According to r2SCAN, Cr₂GeN (#166) has a calculated E_g of 0.00 eV.

At the r2SCAN level, Au₂PtSc₃ (#123) shows a calculated E_g of 0.00 eV.